* Cs2CuNiCl6 (P-3m1), in the Rb2CuNiCl6 lattice: HSE12s maximum local spin moment 1.723 Bohr magnetons
* TlAgMnSnBr6 (R3): PBEsol+SOC maximum local spin moment 4.364 Bohr magnetons, largest magnitude of the atomic orbital moment μ_L 0.013 Bohr magnetons
* neptunyl fluoride (R-3m): LDA+U maximum local spin moment 1.133 Bohr magnetons
* CrSn2O6 (P42/mnm), uniaxial strain ε = -2.4% along [110]: LAK maximum local spin moment 2.156 Bohr magnetons, median energy of optical transitions 5.216 eV, energy relative to the unstrained structure 8.786 meV/atom, uniaxial tensile stress (negative in compression) -9.865 GPa
* Mg2CuHg3O6 (C2/m): r2SCAN meta-GGA maximum local spin moment 0.686 Bohr magnetons
* FeRuAu2O8 (I-4): HSE06 hybrid DFT maximum local spin moment 1.984 Bohr magnetons
* NbVI6 (P-31m), +0.75% uniaxial strain along [11-20]: r2SCAN+D3(BJ) maximum local spin moment 2.467 Bohr magnetons, energy relative to the unstrained structure 0.094 meV/atom, uniaxial tensile stress (negative in compression) 0.154 GPa
* Rb2VBr2I4 (I4/mmm): DFT (PBEsol) maximum local spin moment 1.094 Bohr magnetons
* CuGeF4 (C2/c), at p = 9 GPa: mBJ maximum local spin moment 0.857 Bohr magnetons
* β-oxygen (R-3m): optB88-vdW maximum local spin moment 1.000 Bohr magnetons
* C10H10FeN4O10 (P-1), at p = 4.5 GPa: r2SCAN+rVV10 (remark: doubtful: the cells may be in different spin or electronic states, so their differences needn't come from the stated change) maximum local spin moment 3.583 Bohr magnetons
* Sr2MnGe2OS6 (P-421m), antiferromagnetic order between adjacent (100) planes: r2SCAN meta-GGA maximum local spin moment 4.325 Bohr magnetons, energy relative to the FM-initialized state -12.48 meV per Mn atom
* C16H24F4CuN2 (C2): r2SCAN+D3(BJ) maximum local spin moment 0.743 Bohr magnetons
* TlNiAlF6 (P312), ε_biax = +3.6% in the (0001) plane: r2SCAN meta-GGA maximum local spin moment 1.769 Bohr magnetons, energy relative to the unstrained structure 12.61 meV/atom, direction-averaged in-plane stress σ_ip (positive for tension) 3.896 GPa
* cubic Mn3B7O13Br, ↑↑ spin arrangement: HSE06 hybrid DFT maximum local spin moment 4.197 Bohr magnetons
* Mo2VSe2Te4 (P3m1), ε_biax = +2% in the (0001) plane: rev-vdW-DF2 maximum local spin moment 1.016 Bohr magnetons, energy relative to the unstrained structure 8.404 meV/atom, direction-averaged in-plane stress σ_ip (positive for tension) 2.628 GPa